With HSE06 (partly with r²SCAN force constants) + T-matrix, we obtain for Ni on B's site in cubic BAs [F-43m] (charge -1, 2 unpaired electrons) (remark: not checked against measurements; leaves out scattering by the defect's spin or reorientation; from a small supercell, whose images affect the defect strongly; rough, as an atom is too loosely held to be harmonic) a lowest resonant phonon-scattering frequency (sharp or broad, from the scattering phase shifts) of 0.43 THz.

With DFT-r2SCAN, we obtain for a free-standing 1.8 nm thick (10-10) film of Ni2Al3 [P-3m1] (16 atomic layers, both faces Al-terminated) a density of states at the Fermi level of 0.250 states/(eV atom).

With r²SCAN+rVV10, we obtain for the reaction O-H* + Ge(OEt)4 → O-Ge(OEt)3* + EtOH (first ligand exchange) on hydroxylated α-cristobalite SiO2(101) (single silanols, 4.9 OH/nm²) (calculated in a cell of 1.63 square nanometers) a length of the new Ge-O bond in the product of 1.75 Å.

With HISS, we obtain for V_As near the In0.5Al0.5As/In0.5Ga0.5As(001) interface, with the In0.5Al0.5As pseudomorphic (6.6 Å into In0.5Ga0.5As from interface no. 1, site having 2 Ga and 2 In atoms as bonding partners) (remark: one site in one model; shallow levels aren't counted) a stable charge across the gap of In0.5Ga0.5As of 1 e.

With HSE06 on r²SCAN geometries, we obtain for an In atom (bonded to 5 O; 2.79 Å from the defect) at interstitial H (charge -1; as a hydroxyl; nearest metals Ga at 2.3 Å, Zn at 2.6 Å, Ga at 2.6 Å, In at 2.8 Å and In at 2.8 Å) in non-crystalline In–Ga–Zn oxide with [In]:[Ga]:[Zn] = 2:1:3 (remark: such values missed their lab check, which had only other elements; a learned potential made the glass; metals trap two of the electrons, and in HSE06 such forms are almost never as stable as charge +1; includes a lasting rearrangement of the glass) a quadrupole coupling C_Q of ¹¹⁵In of 220 MHz.

Calculations on SiH4(ads) on F-precovered Ir(211) with an F areal density of 12.8 × 10^14 cm⁻² (1.09 nm² of surface per periodic cell) with rev-vdW-DF2 (remark: the layer rearranges into a higher form than its reference, and a lower one may exist; a pose with a barely broken bond is lower; an adsorbed state may be short-lived; it may split as it lands) yield a net Bader charge on the adsorbate of 0.96 e, a work function change on adsorption of -0.52 eV and a highest harmonic wavenumber of the adsorbate of 2196 cm-1.

With ωB97X-D3(BJ), we obtain for the transition state of the gas-phase abstraction Ga(C2H5)3 + F → Ga(CH3CH)(C2H5)2 + HF (doublet path) a magnitude of the imaginary frequency of 662 cm-1, a Ga-F distance (additional bond between the two reactants) of 2.12 Å, a Ga-F Mayer bond order (additional bond between the two reactants) of 0.36, a total Hirshfeld charge on the first reactant's atoms of 0.21 e and a net spin population on the first reactant's atoms of 0.94.

Calculations on a free-standing (111) film of 6 cation layers cut from monoclinic (P21/c) Hf0.5Zr0.5O2 (Hf and Zr in alternate planes, bare, doped with 1 Si for Hf per 49 Å² cell, dopants in the second cation layer) with r²SCAN+rVV10 (remark: not checked against measurements) yield a mean change on doping in the bond vectors of cation layer 1 (counted from the face near the dopants) of 0.30 Å, a mean change on doping in the bond vectors of cation layer 2 (counted from the face near the dopants) of 0.35 Å, a mean change on doping in the bond vectors of cation layer 3 (counted from the face near the dopants) of 0.13 Å, a mean change on doping in the bond vectors of cation layer 4 (counted from the face near the dopants) of 0.05 Å, a mean change on doping in the bond vectors of cation layer 5 (counted from the face near the dopants) of 0.03 Å and a mean change on doping in the bond vectors of cation layer 6 (counted from the face near the dopants) of 0.01 Å.

With LC-ωPBE-D3(BJ)/SMD//B3LYP-D4, we obtain for the aqueous cleavage of the Si-C bond of SiF3-CH=CH2 (a cluster model of a low-k film, as made or after a plasma) by water (associative route in pure H₂O, 3 explicit waters in addition to the reactants) (remark: this method missed its lab check; the change with temperature is unreliable) a log10 of the Eyring rate per bond in s⁻¹ (80 °C, in pure water) of -5.5 and a log10 of the Eyring rate per bond in s⁻¹ (160 °C, in pure water) of -3.7.

Calculations on the dication [Pb(C2H3N3)2(H2O)3]²⁺ in water (roughly square pyramidal, singlet, ligand bound by 2 ring N, protonated at ring N ×2; ligand, in any protonation state: 1,2,4-triazole) with ωB97M-V/SMD//B3LYP-D4 with no outer waters yield a HOMO energy of -10.519 eV, a LUMO energy (may be a diffuse state) of 0.585 eV, a continuum solvation energy of -753.5 kJ/mol and a dipole moment (about the center of mass) of 7.49 D.

Calculations on the band of the antisymmetric deformation of CH3 bonded to two Si (mixed with the antisymmetric deformation of CH3 bonded to N; the higher in wavenumber of 2 such; one mode per cell) at the reacting site after the step SiMe3(NMe2) → SiMe3* + NMe2* on pristine β-Si3N4(0001) (cell covering 1.5 square nanometres) with rev-vdW-DF2 (remark: not checked against measurements; the product may have lower forms) yield an infrared intensity (per cell, field normal to the surface) of 0.1 km/mol.

With LAK on r²SCAN geometries, we obtain for an O atom (bonded to 2 In and 1 Zn; 2.91 Å from the defect) at an O vacancy holding two H (charge 0; as two H on metals; the missing O was bonded to 2 In, 1 Ga and 1 Zn; nearest metals Zn at 2.1 Å, Ga at 2.1 Å, In at 2.2 Å, In at 2.3 Å and In at 3.4 Å) in non-crystalline In–Ga–Zn oxide with [In]:[Ga]:[Zn] = 5:1:3 (remark: such values missed their lab check; a learned potential made the glass) a quadrupole coupling C_Q of ¹⁷O of 4.56 MHz.